DFT results

DFT (r2SCAN) gives monoclinic F₇Fe₃Li₃O (Cc) a net moment of 0.00 μB/atom. DFT (r2SCAN) gives GdGaSn2 (Cmcm) a net moment of 0.00 μB/atom. DFT (r2SCAN) predicts that Mg4Te3Se (Pmn21) has a net moment of 0.00 μB/atom. DFT (r2SCAN) gives TlPt2S3 (P-3m1) a net moment of 0.00 μB/atom. r²SCAN+U predicts that monoclinic B₅Li₂MnO₁₀ (P2₁/c) (remark: the magnetic order is undecided) has a net moment of 0.00 μB/atom. rev-vdW-DF2 gives rhombohedral InSiTe₃ (R3̄) a net moment of 0.00 μB/atom. r²SCAN+rVV10 gives GaGe2Sb (I-42d) a net moment of 0.00 μB/atom. optB86b-vdW predicts that monoclinic Te₃Ti (P2₁/m) has a net moment of 0.00 μB/atom.